Compound, Space group, System, Functional, Remark, Result
"rearranged form of amorphous InGaZnO4 with OH, after adsorbing 5.2 HF per nm²", -, "removal of one surface atom as ZnF2(g), 1.16 nm² cell", rev-vdW-DF2//r2SCAN+rVV10, "not checked against measurements; a rebuilt layer, which a real surface needn't reach; an upper bound; one patch of a glass that a learned potential made", "removal energy (at the easiest site found, with any ligands taken from the surface) 2.90 eV"
wurtzite AlN, P63mc, K on Al's site, DD-RSH-CAM, -, zero phonon line (electron capture at charge -1) 3.56 eV; relaxation energy (electron capture at charge -1) 0.95 eV; mean phonon energy (electron capture at charge -1) 75 meV; lower bound on the Huang Rhys factor (electron capture at charge -1) 12.6; classical barrier to nonradiative capture (electron capture at charge -1) 1.80 eV; emission peak if radiative (electron capture at charge -1) 2.62 eV